Calculated properties

| formula | symmetry | case | theory | remark | result |
|---|---|---|---|---|---|
| gas-phase protolysis Ni(EtCp)2 + HCl → Ni(EtCp)Cl + EtCpH | - | EtCpH: 1-ethylcyclopentadiene | ωB97X-D3(BJ) | - | d(Ni-C) for the reacting bond of reactant 1 2.18 Å; Mayer bond index for the Ni-C bond that reacts in the first reactant 1.85; Hirshfeld stockholder charge of the first reactant's nickel atom 0.22 e; H–Cl interatomic distance for the bond undergoing reaction in the second reactant 1.28 Å; Mayer bond order (MBO) of the reactive H–Cl bond in the second reactant 0.99 |
| amorphous In-Ga-Zn oxide (In:Ga:Zn = 3:2:1) | - | O atom (bonded to 2 In, 1 Ga and 1 Zn; 3.93 Å from the defect) at an O vacancy holding one H (charge +1; as H on metal; the missing O was bonded to 1 In, 1 Ga and 2 Zn; nearest metals In at 2.0 Å, Zn at 2.1 Å, Zn at 2.3 Å, Ga at 2.5 Å and In at 3.6 Å) | r2SCAN meta-GGA | such values missed their lab check; a learned potential made the glass; includes a lasting rearrangement of the glass | ¹⁷O C_Q -2.75 MHz; quadrupole asymmetry parameter η 0.70 |
| orthorhombic PbZrO3 | - | B substitutional on Zr (B_Zr), under the most favourable growth conditions for the dopant, Δμ_B = -5.11 eV and Δμ_Zr = -9.04 eV relative to the elemental phases | r2SCAN with HSE06 band edges | an unsure finite-size correction; not checked against measurements | formation energy at the VBM for charge state -5 17.29 eV |
| near-interface Si dangling bond (3 × N back bonds) with OH added, Si3N4 on polar Al0.25Ga0.75N faces | - | Al0.25Ga0.75N(000-1)/a-Si3N4, N face, interface 2, distance 1.0 Å into a-Si3N4 | HISS | one site in one model; the site was built around H, so may be tight; a lower structure may be missing; not checked against measurements | passivation reaction energy (negative = exothermic) with O2 and H2 molecules as reservoirs, EF at mid-gap of Al0.25Ga0.75N -4.22 eV; defect passivation reaction energy from H2O evolving 1/2 H2, exothermic negative, EF at midgap of Al0.25Ga0.75N -1.46 eV |
| a-SiO2 with Si-CH3 species at an areal density of 4.1 nm⁻² | - | etch step (*O)2Si(CH3)2 + HF(g) + NH3(g) → (*O)SiF(CH3)2 + *OH + NH3(g) (HF breaking the Si-O back bond, with NH3 as the proton's relay), attack on the 1.64 Å bond of the Si with pre-reaction bonds to O (1.64, 1.65 Å) and C (1.84, 1.85 Å), in a cell of 1.45 nm² | r2SCAN+rVV10 | this method missed its lab check on barriers; may include the release of crowding strain; one patch of a glass that a learned potential made; one site of one small amorphous model | activation barrier relative to the adsorbed reactants 0.81 eV; TS energy relative to isolated reactants -0.41 eV; reverse activation energy relative to the adsorbed products 0.74 eV |
| HfO2 | Pca21 | Si–Ta complex (Si_Hf–Ta_Hf), charge -2, spin 1/2, about C1 symmetry, nucleus: Hf with 7 O at 2.01 to 2.38 Å, 3.36 Å from the atom with the most spin | HSE06 hybrid DFT | the electron may be partly the host's own | spin-up minus spin-down electron count in the atom's Voronoi cell 0.004 electrons; Nd↑ − Nd↓ in the atom's PAW sphere 0.004 electrons |
| chlorinated rutile TiO2(110), with 2.6 terminal Cl and 2.6 bridging Cl per nm² | - | recoil ejection of TiCl from the surface, kick along the outward normal to the group TiCl as a whole, which has 5 Ti-O bonds to the surface and whose Ti lies 2.21 Å below the highest atom, 1.15 nm² cell at 0 K, one trajectory after a recoil of 23.34 eV | r2SCAN molecular dynamics | - | maximum displacement magnitude among slab atoms when the TiCl has just cleared the surface 1.06 Å |
| gas-phase protolysis Sc(Me-amd)Cp2 + N2H4 → Sc(Me-amd)(NH2NH)Cp + CpH | - | Me-amd: N,N'-dimethylacetamidinate | r2SCAN-D4//ωB97X-D3(BJ) | the same calculation in ωB97M-V missed its lab check on activation energies | ΔH‡ (298 K, singlet path, vs. separated reactants) 69.2 kJ mol⁻¹ |
| 4H-SiC | P63mc | S on C's site next to a vacancy of C, 4H polytype, charge +1, spin 1/2, on the hexagonal site of C and the quasi-cubic site of C, about Cs symmetry, nucleus: Si with 4 C at 1.87 to 1.90 Å, 3.07 Å from the atom with the most spin, mean of 2 alike | HSE06 hybrid DFT | rough, as it's sensitive to the k-mesh; the isotropic part lacks core polarization | smallest-magnitude principal value of the ²⁹Si hyperfine tensor -3.01 MHz; ²⁹Si hyperfine parameter A2 (principal values ordered by magnitude) -3.41 MHz; ²⁹Si HF tensor principal value Aii (largest in magnitude) -10.7 MHz |
| reaction MoCp(CO)2(NO)* + H* → Mo(CO)2(NO)* + CpH* on Mo(321) precovered with 10.8 H per nm² | - | slab cell with a surface area of 1.67 nm² | harmonic transition-state theory on RPBE//rev-vdW-DF2 | an adsorbed state may be short-lived; the layer rearranges into a higher form than its reference, and a lower one may exist; only an estimate, as no saddle converged; may be too fast, as any rise to the separated fragments isn't counted; further bonds break past the saddle | lg(kf/s⁻¹) at 200 °C, site-normalised, unit coverages -13.1; lg(kf/s⁻¹) at 300 °C, site-normalised, unit coverages -8.2; lg(kf/s⁻¹) at 400 °C, site-normalised, unit coverages -4.8 |
| Co | P63/mmc | unsupported (10-10) film with a thickness of 1.7 nm, made, 16 atomic planes, both surfaces ending in Co 0.71 Å above the adjacent plane as cut | RPBE on rescaled PBEsol geometries | - | max. site magnetic moment 1.82 μB; minimum local magnetic moment (negative if antiparallel to the largest) 1.65 μB; summed site magnetic moments Σm_i per 16-atom cell 27.02 μB |
| Ge(111):H (1 H per top Ge) | - | etch step (*Ge)Ge(OH)3 + H2O(g) + NH3(g) → *GeH + Ge(OH)4(g) + NH3(g) (H2O breaking the last Ge-Ge back bond, with NH3 as the proton's relay; once the site has reacted with 2 H2O), A_cell = 1.25 nm² | rev-vdW-DF2//r2SCAN+rVV10 | r2SCAN+rVV10 missed its lab check on barriers; may include the relief of strain in an etched pit | reverse activation energy relative to the adsorbed products 0.46 eV |
| the aqueous cleavage of the Si-F bond of Si(SiH3)3-F (a cluster model of silicon after a halogen's etch) by water | - | no further explicit waters, etchant at 1 mol/L, direct path with no adduct | ωB97M-V/C-PCM//B3LYP-D4 | this method missed its lab check | Δ‡G at 25 °C (greatest increase from the reactants or any preceding local minimum) 130.6 kJ mol⁻¹; log₁₀(k_TST/s⁻¹) per bond (pure H₂O, 25 °C) -10.1 |
| the gas-phase oxidative addition CuCp + HI → CuHCpI | - | - | ωB97X-D3(BJ) | a species has a lower, rearranged form; a species is a high-lying triplet, not what would really form | net atomic charge of Cu in the product from Hirshfeld population analysis 0.35 e |
| amorphous indium-gallium oxide (2:1 In:Ga) | - | O atom (bonded to 2 In and 1 Ga; 3.08 Å from the defect) at an O vacancy (charge +2; the missing O was bonded to 2 In and 1 Ga; nearest metals In at 2.0 Å, In at 2.1 Å, Ga at 2.4 Å, In at 2.9 Å and Ga at 3.4 Å) | r2SCAN meta-GGA | not checked against measurements; a learned potential made the glass; includes a lasting rearrangement of the glass; without the cell's charged background, about 0.2 eV higher per unit of positive charge; with the core hole its sign may differ | O 1s binding energy shift without final-state effects, relative to the O average in the defect-free film 0.19 eV; initial-state O 1s core-level binding energy shift relative to the same atom in the defect-free structure 0.07 eV |
| bare Ta(110) | - | ordered monolayer of the phosphonic acid C6H7O3P (R-PO(OH)2 → RPO3* + H2, R = phenyl), 4.35 molecules per nm², 2 per cell | optB88-vdW on rev-vdW-DF2 geometries | this kind of calculation missed its lab check; such changes were mostly too negative; noisy by about 0.05 eV | overlayer-induced change in work function ΔW -2.20 eV |
| 3C-SiC (F-43m) with V on 3.12% of the Si sites (1.5×10²¹ cm⁻³) | - | periodic array of neutral dopants, at the undoped r2SCAN lattice, site symmetry -42m, no spin-orbit coupling | LAK on r2SCAN geometries | not checked against measurements; another form is close in energy, and other methods may prefer it | theoretical average energy above Ev of the dopant-induced gap band in the majority-spin channel 1.27 eV; theoretical E_bottom(in-gap impurity band, majority spin) − EV 1.19 eV; theoretical upper limit of the majority-spin band of impurity gap states above the valence-band maximum (VBM) 1.34 eV; majority-spin in-gap impurity band (IB) filling factor 100 %; proportion of the impurity-induced majority-spin gap states residing on vanadium 82 %; weight on the first coordination shell of V of the majority-spin impurity band (IB) within the bandgap 4 % |
| amorphous indium-zinc oxide (2:1 In:Zn) | - | O atom (bonded to 4 In at 2.07 to 2.40 Å), no defects, quench #5 | r2SCAN meta-GGA | such values missed their lab check; a learned potential made the glass | ¹⁷O C_Q -3.60 MHz; quadrupole asymmetry parameter η 0.88 |
| Si(111), with one H on each top Si atom, then modified (H replaced by I: 5.2 per nm²) | - | recoil ejection of SiI from the surface, kick along the outward normal to the group SiI as a whole, which has 3 Si-Si bonds to the surface and whose Si lies 2.45 Å below the highest atom, 1.15 nm² cell at 0 K, one trajectory after a recoil of 29.17 eV | r2SCAN molecular dynamics | - | potential energy gained by the system at time 64.91 fs 7.52 eV; potential energy gained by the system at time 74.87 fs 8.31 eV; potential energy gained by the system at time 124.79 fs 9.16 eV |
| amorphous indium gallium zinc oxide with an atomic ratio of In:Ga:Zn = 1:4:1 | - | In atom (neighbours O at 2.07, 2.17, 2.27, 2.32 and 2.46 Å; H at 1.75 Å; nearest metal Ga at 2.98 Å; 1.75 Å from the defect) at interstitial H (charge -1; as H on metal; nearest metals In at 1.7 Å, Ga at 2.6 Å, In at 2.7 Å, Ga at 2.8 Å and Zn at 2.8 Å) | LAK on r2SCAN geometries | such values missed their lab check, which had only other elements; a learned potential made the glass; usually not the lowest form at this charge | ¹¹⁵In nuclear quadrupole coupling constant (C_Q) -280 MHz; quadrupole asymmetry parameter η 0.86 |
| structurally rearranged model of a-Si3N4 with F and NH species | - | one impact of a neutral 50 eV Ar atom, θ = 30°, impact parameters 0.63 Å to N at 1.0 Å below the top and 1.27 Å to H at 0.8 Å below the top, T = 0 K | r2SCAN molecular dynamics | the slab is thin for this impact; one trajectory, not a mean; a learned potential made the glass | maximum depth d_max of Ar below the topmost host atom (negative above it) 0.38 Å |
| PtAl2 | Fm-3m | Bi diffusion by exchange with a vacancy, substituting for Al, as a complex with a vacant Al site | PBEsol on r2SCAN geometries | not checked against measurements | solute–vacancy binding enthalpy at 0 K (positive when the pair is bound) 0.50 eV |
| GaN(0001) with a mixed termination of 75% Ga–NH2 and 25% Ga–NH3 | - | etch step *Ga + *NH2 + HI(g) → *Ga-I + NH3(g) (HI turning NH2 into NH3), 1.05 nm² slab cell | transition-state theory on r2SCAN+rVV10 | not checked against measurements; a higher saddle may lie on the way; the polar slab has an unscreened field; the saddle covers only a later part of the step; the saddle may be that of another motion | log10(rate/s⁻¹) per free site, from the gas at 1 Torr and 25 °C -1.2; log10(rate/s⁻¹) per free site, from the gas at 1 Torr and 250 °C -0.3; log10(rate/s⁻¹) per free site, from the gas at 1 Torr and 600 °C 0.2; log10 of the barrier-crossing rate constant in s⁻¹ from the initial state, 25 °C -7.1; log10 of the barrier-crossing rate constant in s⁻¹ from the initial state, 250 °C 1.1; log10 of the barrier-crossing rate constant in s⁻¹ from the initial state, 600 °C 5.4 |
| C-type La2O3 | - | N substitutional on O (N_O) | r2SCAN with HSE06 band edges | r2SCAN misplaces the host's 4f levels; the host's gap may be too narrow; this method missed its lab check | (2+/0) charge transition level above the VBM 1.71 eV; (2+/0) charge transition level below the CBM 3.21 eV; (0/−) charge transition level above the VBM 2.20 eV; (0/−) charge transition level below the CBM 2.73 eV |
| amorphous indium gallium zinc oxide with an atomic ratio of In:Ga:Zn = 1:3:6 | - | In atom (bonded to 5 O at 2.04 to 2.35 Å), no defects, quench #5 | HSE06 on r2SCAN geometries | such values missed their lab check, which had only other elements; a learned potential made the glass | ¹¹⁵In nuclear quadrupole coupling constant (C_Q) -146 MHz |
| hydrolytic cleavage of the Ge–O bond in a Ge(OH)3-OSiH3 cluster representing the oxide of SiGe in water | - | extra explicit H2O: 6, medium: pure water, mechanism: associative | ωB97M-V/C-PCM//B3LYP-D4 | this method missed its lab check | ΔG of the product complex vs. separated reactants (25 °C) 24.3 kJ mol⁻¹ |
| TaN | P-62m | Os solute, rich limits from the elemental reference phases or the onset of spontaneous vacancy formation, neglecting secondary compound phases | r2SCAN meta-GGA | this method missed its lab check; may not be converged with the cell's size; this route is in doubt | Q (V_Ta mechanism, equilibrium, Ta-rich, from the most stable site) 6.12 eV; N-rich equilibrium activation enthalpy of diffusion via V_Ta, with its most stable site as the zero of energy 3.42 eV |
| zinc blende SiGe | F-43m | B–F complex (B_Si–F_i), an ordered alloy, charge -1, spin 1/2, about C3v symmetry, nucleus: B with 1 F at 1.43 Å and 3 Ge at 2.14 Å, part of the defect, 3.63 Å from the atom with the most spin | r2SCAN on HSE06 geometries | this charge is never the stable one; probably depends on the cell's size | ¹¹B quadrupolar coupling constant CQ 0.97 MHz; spin-up minus spin-down electron count in the atom's Voronoi cell 0.008 electrons |
| aqueous hydrolysis of the Si-N bond of Si(OSiH3)3-NHSiH3 (SiON cluster model) assisted by NH3 | - | 3 additional explicit water molecules, 1 M etchant, associative mechanism | ωB97M-V/C-PCM//B3LYP-D4 | this method missed its lab check | ΔG(TS4) vs. separated reactants (Si–N cleavage, 25 °C) 33.5 kJ mol⁻¹; ΔG of the product complex vs. separated reactants (25 °C) 6.3 kJ mol⁻¹ |
| aqueous cleavage of the Ga-O bond of Ga(OH)2(H2O)-OSn(OH)3 (a cluster model of an oxide of In, Ga, Zn or Sn, such as IGZO or ITO) by acid hydrolysis with H3O⁺ | - | explicit solvation by 3 extra waters, 1 molar etchant, hydrolytic mechanism | ωB97M-V/SMD//B3LYP-D4 | this method missed its lab check; a structure keeps a stray imaginary mode; includes the metal's uptake of water; the metal may hold too few waters; forms with a further bridge, which can be much lower, were left out | free energy of the pre-reaction complex with respect to the isolated reactants at 25 °C -77.3 kJ mol⁻¹ |
| bare Rh(111) | - | band of the rock of CH3 bonded to Al (mixed with the Al-C stretch of CH3 bonded to Al; 2 modes per cell) at the reacting site after the step AlMe3 → AlMe2* + Me*, 1.0 nm² cell | rev-vdW-DF2 | not checked against measurements; the product may have lower forms | infrared band strength per cell for out-of-plane polarisation 6.7 km/mol |
| breaking of the Si-O bond in a cluster model of SiO2, Si(OH)F2-OSiH3, on reaction with H3PO4 in the aqueous phase | - | +1 explicit H2O, [etchant] = 1 M, associative route | r2SCAN-D4/SMD//B3LYP-D4 | this method missed its lab check; the change with temperature is unreliable | common logarithm of the transition-state theory (TST) rate per bond per second in 1 molar etchant at 80 °C 3.6; common logarithm of the transition-state theory (TST) rate per bond per second in 1 molar etchant at 160 °C 3.6 |